DFT results

Formula	System	Theory	Remark	Core-level C 1s binding energy (from the vacuum level of the adsorbate-free surface, calibrated to one measured line) [eV]
dried amorphous SiO2 substrate with exposed, strained silicon sites and 1.4 × 10¹⁴ free OH groups per cm²	C atom (in C3H7O; bonded to H, O and 2 C) of reacted iPrOH (split into C3H7O (on Si) and H (on O)), coverage 0.69 per nm²	r2SCAN ΔSCF on r2SCAN+rVV10 geometries	its lab check passed, but had no case like this; one small patch, and a learned potential made the glass; the surface is metastable, as it has a lower form; other products may be lower	292.55